monoclinic MnFeSi2(100) (No. 4), FeSi-terminated, with Si beneath by r²SCAN -> m_loc of the uppermost Fe sites 2.42 Bohr magnetons, m_loc of the uppermost Mn sites 2.43 Bohr magnetons
orthorhombic YCrB4(100) (No. 55), terminated by B (out of YCrB2), with B, YCrB (out of YCrB2) and B beneath by r²SCAN -> m_loc of the uppermost Cr sites 1.22 Bohr magnetons
orthorhombic MnAl2(010) (No. 63), Al-terminated, with Mn beneath by r²SCAN -> m_loc of the uppermost Mn sites 3.34 Bohr magnetons
monoclinic Cu2CoSiO5(11-1) (No. 12), terminated by a half-occupied layer of Cu, with Cu and O beneath by r²SCAN+U -> m_loc of the uppermost Cu sites 0.19 Bohr magnetons, m_loc of the uppermost Co sites 2.50 Bohr magnetons
tetragonal VAuAl(100) (No. 129), VAuAl-terminated, with VAuAl beneath by r²SCAN -> m_loc of the uppermost V sites 2.05 Bohr magnetons
tetragonal CuMnTeO6(100) (No. 102), terminated by 3 O, with CuMnTe beneath by r²SCAN -> m_loc of the uppermost Cu sites 0.64 Bohr magnetons, m_loc of the uppermost Mn sites 2.35 Bohr magnetons
ScCrF6 (Fm-3m), (111) surface, ending in half a plane of Cr over 3 F by r²SCAN+U -> m_loc of the uppermost Cr sites 2.33 Bohr magnetons
monoclinic Ca2InRhO6(10-1) (No. 14), O-terminated, with O, O and Ca2InRh beneath by r²SCAN -> m_loc of the uppermost Rh sites 0.79 Bohr magnetons
tetragonal Sc5Si2Te(110) (No. 140), terminated by a half-occupied layer of Sc2Te2, with 2 Sc beneath by r²SCAN -> m_loc of the uppermost Sc sites 0.54 Bohr magnetons
hexagonal EuZnGe(0001) (No. 194), terminated by a half-occupied layer of Eu, with ZnGe beneath by r²SCAN -> m_loc of the uppermost Eu sites 6.91 Bohr magnetons
Sr4IrO6 (R-3c), (01-12) surface, ending in half a plane of Sr over O by r²SCAN (remark: The ionisation energy lies outside the usual range, so it may be wrong) -> m_loc of the uppermost Ir sites 0.46 Bohr magnetons
hexagonal Ce2CoSi3(10-10) (No. 191), terminated by a half-occupied layer of Ce, with 2 Si beneath by r²SCAN -> m_loc of the uppermost Ce sites 0.95 Bohr magnetons, m_loc of the uppermost Co sites 1.19 Bohr magnetons
UAu2In (Fm-3m), (100) surface, ending in half a plane of Au over UIn by r²SCAN -> m_loc of the uppermost U sites 2.59 Bohr magnetons
orthorhombic dichromium carbide(023) (No. 60), Cr2C-terminated, with Cr2C beneath by r²SCAN -> m_loc of the uppermost Cr sites 2.58 Bohr magnetons
Mn2InCr3Se8 (R-3m), (0001) surface, ending in half a plane of In over Mn by r²SCAN -> m_loc of the uppermost Mn sites 4.11 Bohr magnetons, m_loc of the uppermost Cr sites 3.01 Bohr magnetons
double perovskite bismuth nickel manganese oxide(010) (No. 14), O-terminated, with O beneath by r²SCAN+U -> m_loc of the uppermost Ni sites 1.57 Bohr magnetons, m_loc of the uppermost Mn sites 2.57 Bohr magnetons